Calculated properties

niobium disilicide [P6₂22], Y solute, chemical potentials bounded by the elemental phases or spontaneous vacancy formation, competing compounds not considered / r²SCAN (remark: this method missed its lab check; this route is in doubt) / equilibrium activation energy of diffusion by Nb vacancies, from its most stable site (Nb-rich): 8.43 eV / equilibrium activation energy of diffusion by Nb vacancies, from its most stable site (Si-rich): 6.83 eV
diniobium nitride [P3̄1m], Sb solute, chemical potentials bounded by the elemental phases or spontaneous vacancy formation, competing compounds not considered / PBEsol on r²SCAN geometries (remark: the same calculation in r2SCAN missed its lab check; this route is in doubt) / equilibrium activation energy of diffusion by Nb vacancies, from its most stable site (Nb-rich): 5.83 eV / equilibrium activation energy of diffusion by Nb vacancies, from its most stable site (N-rich): 4.23 eV
Nb₄N₃ [I4/mmm], Pt solute, chemical potentials bounded by the elemental phases or spontaneous vacancy formation, competing compounds not considered / PBEsol on r²SCAN geometries (remark: the same calculation in r2SCAN missed its lab check) / equilibrium activation energy of diffusion by Nb vacancies, from its most stable site (Nb-rich): 4.98 eV / equilibrium activation energy of diffusion by Nb vacancies, from its most stable site (N-rich): 2.94 eV
NbN [P-6m2], dissolved Pd, rich limits set by the pure elements or spontaneous vacancies, ignoring other compounds / RPBE on r²SCAN geometries (remark: the same calculation in r2SCAN missed its lab check) / equilibrium activation energy of diffusion by Nb vacancies, from its most stable site (Nb-rich): 4.98 eV / equilibrium activation energy of diffusion by Nb vacancies, from its most stable site (N-rich): 3.08 eV